Calculated properties

Q: What does DFT (r2SCAN) give for a single H substituting for one O in amorphous Sn–Zn oxide of composition Sn:Zn = 2:1 (Sn–H–Sn bridge in charge state +1, bonds of 1.76 and 2.31 Å, min. H···O separation 2.55 Å) (remark: a learned potential made the glass; this method's wavenumbers just missed their lab check)?
A: The highest harmonic wavenumber of H is 1622 cm-1 and the Bader charge of H is -0.40 e.

Q: What does hybrid DFT (HSE06) give for N replacing O near the interface of SiO₂ on the polar GaN surfaces (interface 2, GaN (000-1) (N face)/amorphous SiO₂, d = 6.0 Å into the SiO₂, site bonded to 2 Si atoms) (remark: one site in one model; this method missed its lab check)?
A: The transition level above valence band of GaN (0/-1) is 2.84 eV, the transition level below conduction band of GaN (0/-1) is 0.37 eV, the transition level above valence band of amorphous SiO2 (0/-1) is 3.87 eV and the transition level below conduction band of amorphous SiO2 (0/-1) is 3.61 eV.